[HSE06 ΔSCF on r²SCAN+rVV10 geometries] CH3-terminated α-cristobalite SiO2(101) (4.9 Si-CH3/nm²), C atom (in CO2; bonded to 2 O, and to C of the surface) of reacted CO2 (turned into C2H3O2 (with CH3 from the slab, on Si)), θ = 0.61 nm⁻² (remark: its lab check passed, but had no case like this; other products may be lower; less sure, as electrons probably drifted into a level that the hole pulls down): C 1s XPS binding energy referred to the vacuum level of the surface before adsorption and calibrated to a single measured peak = 294.31 eV